Calculated properties

crystal  space group  system  method  remark  mean electron mass [electron masses]
LaYSi₂O₇  C2/m  C2 chemical order, 67% hetero-pairs  WC  -  0.65
Cs2TiF2I4  C2/m  -  PBEsol  doubtful  1.52
Ca₃Mg₆BiSb₂As₃  P31m  -  sX-LDA  -  0.13
C₆N₆Te₃  P2₁/m  -  LDA  -  0.64
C₁₀H₄Cl₂N₂S  P1̄  -  mTASK  doubtful  3.55
Ag3AsS4  Pmn21  +2.25% shear strain between [100] and [010]  PBEsol  doubtful: the gap is so narrow that the bands may be inverted  0.08
CdSiCl₆  R3̄  -  PBEsol  -  0.45
corundum-type Mg₄Ta₂O₉  P3̄c1  biaxially strained by -1.5% in the (0001) plane  r2SCAN  -  1.59